With RPBE at r²SCAN's lattice, we obtain for S on N's site next to a vacancy of N in wurtzite GaN (P63mc) (charge +1, C1 symmetry, local vibrational mode: the highest of 3, in a phonon gap) (remark: its lab check passed, but had no case like this) a harmonic wavenumber of 394 cm-1.
With PBEsol on HSE06 geometries, we obtain for a complex of Ga at the Si position and Ga at the Si position in 4H-CSi (P6$_3$mc) (4H polytype, charge -1, spin 1/2, on the hexagonal site of Si and the hexagonal site of Si, about Cs symmetry, nucleus: Si with 4 C at 1.83 to 1.89 Å, 1.83 Å from the atom with the most spin) (remark: the isotropic part lacks core polarization) an isotropic ²⁹Si hyperfine coupling a of 10.9 MHz and an axial ²⁹Si hyperfine coupling b (A∥ = a + 2b) of -0.01 MHz.
Calculations on single layer Ge$_2$STe of SnS type (upper: Ge and S, lower: Ge and Te) (high-symmetry nonpolar form, relaxed lattice) with r²SCAN+rVV10 (remark: not checked against measurements; the gap closes away from the polar form, so it's sensitive to the k-mesh) yield an energy relative to the polar form of 220.67 meV per 4-atom cell.
Calculations on the Re interstitial in hexagonal B$_2$Zr (P6/mmm) with r2SCAN meta-GGA (remark: not checked against measurements; may not be converged with the cell's size; it pushes an atom of B off its site) yield a solution energy (against bulk Re) of 10.88 eV.
With LAK on r²SCAN geometries, we obtain for AlAs (F-43m) with a substitutional germanium concentration of 1.4×10²¹ cm⁻³ (6.25% of the aluminum sublattice) (periodically repeated neutral dopants, lattice constants fixed at the undoped r2SCAN values, no SOC) (remark: not checked against measurements) a mean energy of the minority-spin Ge s level in the conduction band (above the valence band edge) of 2.27 eV, a bottom of the minority-spin Ge s level in the conduction band (above the valence band edge) of 2.01 eV, a top of the minority-spin Ge s level in the conduction band (above the valence band edge) of 2.39 eV, a filling of the minority-spin Ge s level in the conduction band of 2 % and a share on Ge of the minority-spin Ge s level in the conduction band of 29 %.
Calculations on an O atom (of a hydroxyl; neighbours Ga at 1.83 Å (which has 4 O), Zn at 2.11 Å (5 O), In at 2.47 Å (4 O); H at 1.015 Å; 1.02 Å from the defect) at interstitial H (charge -1; as a hydroxyl; nearest metals Ga at 2.3 Å, Zn at 2.6 Å, Ga at 2.6 Å, In at 2.8 Å and In at 2.8 Å) in amorphous In-Ga-Zn oxide (In:Ga:Zn = 2:1:3) with LAK on r²SCAN geometries (remark: such values missed their lab check; a learned potential made the glass; metals trap two of the electrons, and in HSE06 such forms are almost never as stable as charge +1; includes a lasting rearrangement of the glass) yield a quadrupole coupling C_Q of ¹⁷O of 4.29 MHz and a field-gradient asymmetry η of 0.81.
With transition-state theory on RPBE//r²SCAN+rVV10, we obtain for the etch step (*Si)SiCl3 + Cl(g) → *Si• + SiCl4(g) (Cl• breaking the last Si-Si back bond; once the site has reacted with 2 HCl) on Si(100)-(2×1), with one H on each dimer atom (1.18 nm² cell) (remark: r2SCAN+rVV10 missed its lab check on barriers; a barrierless path may exist; semilocal DFT tends to lower or remove radicals' barriers; the path was followed in a higher electronic state; without the halogen atom's spin-orbit coupling) a log10 of the rate of crossing the barrier in s⁻¹ (from the gas at 1 Torr, per free site, 25 °C) of 1.8, a log10 of the rate of crossing the barrier in s⁻¹ (from the gas at 1 Torr, per free site, 250 °C) of 2.9 and a log10 of the rate of crossing the barrier in s⁻¹ (from the gas at 1 Torr, per free site, 600 °C) of 3.6.
With r²SCAN+rVV10//rev-vdW-DF2, we obtain for CHC(O)CHC(O)O* → CC(O)CHC(O)O* + H* on Rh(100) (remark: not checked against measurements) a reaction energy (each species adsorbed separately) of -0.02 eV.
With RPBE ΔSCF on r²SCAN+rVV10 geometries, we obtain for a Cl atom (in Cl5Si2; bonded to Si; Cl-Si 2.08 Å) of reacted Si2Cl6 (split into Cl5Si2 (on Cu) and Cl (on Cu)) on clean Cu(100) (adsorbed at a surface density of 0.99 × 10¹⁴ per cm²) (remark: its lab check passed, but had no case like this; other products may be lower) a core-level Cl 2p3/2 binding energy (from the Fermi level, calibrated to one measured line) of 199.76 eV.
With optB88-vdW//rev-vdW-DF2, we obtain for SiH2Cl adsorbed on Si-terminated NbSi2(10-12) precovered with 9.1 Cl per nm² (1.53 nm² cell) (remark: the same calculation in rev-vdW-DF2 missed its lab check on clean surfaces; the surface itself rearranges; the layer rearranges into a higher form than its reference, and a lower one may exist; an adsorbed state may be short-lived; the layer has a lower arrangement that the search missed; the search may have missed a lower arrangement of the layer; may include a further rebuilding of the surface) a formation energy (against SiH4(g), HCl(g) and H2(g)) of -0.80 eV and a change in adsorption energy from the clean surface (positive if weaker) of 0.80 eV.
With PBEsol ΔSCF on r²SCAN+rVV10 geometries, we obtain for a C atom (in CH3Al; bonded to 3 H and Al) of reacted AlMe3 (split into CH3Al (on N) and 2 × CH3 (on Si)) on bare β-Si3N4(10-10) (coverage 0.76 per nm²) (remark: not checked against measurements; other products may be lower) a core-level C 1s binding-energy shift (relative to C bonded to 3 H and Al in gaseous AlMe3) of 0.32 eV.
Calculations on Pt at the In position in InP (charge +1, spin 1, about Cs symmetry, nucleus: In with 4 P at 2.55 to 2.61 Å, 4.17 Å from the atom with the most spin) with PBEsol on HSE06 geometries (remark: the ground state is unsure) yield a net spin on the atom (in its Voronoi cell) of 0.026 electrons.
With DD-r²SCAN, we obtain for Au on Al's site in wurtzite AlN (P63mc) (net spin 2 μB at charge +2 and 3 μB at charge +1) (remark: such values missed their lab check) an emission width at 0 K (electron capture at charge +2) of 0.47 eV.
Calculations on Pca2₁ HfO$_2$ with 6.25% Sc on cation sites, compensated by vacancies on 1.56% of O sites (ε = +1% (biaxial), (111) film, Hf$_{30}$Sc$_2$O$_{63}$ SQS supercell, uniform P reversal, spacer and polar layers trading places) with r²SCAN+rVV10 yield a mean travel of the anions relative to the cations of 0.522 Å and an effective charge of an anion over its travel of -1.94 e.
With r²SCAN+rVV10 on rescaled r²SCAN geometries, we obtain for the Ar interstitial in hexagonal NTa (P$\bar{6}$m2) (Ar on the N site with that N pushed off-site, p(Ar) = 1 bar, provided no compound forms) (remark: not checked against measurements; the small cell strains the interstitial, raising its energy; a lower, broken-up form of the interstitial isn't counted) a log10 of the solubility in Ar atoms per host atom (100 °C) of -236.9, a log10 of the solubility in Ar atoms per host atom (400 °C) of -134.4 and a log10 of the solubility in Ar atoms per host atom (800 °C) of -86.9.
With RPBE//rev-vdW-DF2, we obtain for the Cl-loss step SiCl$_2$I$_2$* → SiClI$_2$* + Cl* on the ScSi(010) slab (Sc/Si-terminated, bulk cell edges c < a < b) (remark: a lower path, on which other bonds change too, may exist; it probably has a faster way to split; only an estimate, as no saddle converged; a reactant or product has no intact minimum) an energy of the transition state relative to the gas-phase reactant of -0.26 eV.